{"formula": "MoCu", "sg": "P4/mmm", "case": "(110) surface, 9.0 Å film", "xc": "HSE06", "remark": "doubtful: it includes the strain energy of another functional's geometry", "surface formation energy [J/m2]": 2.4}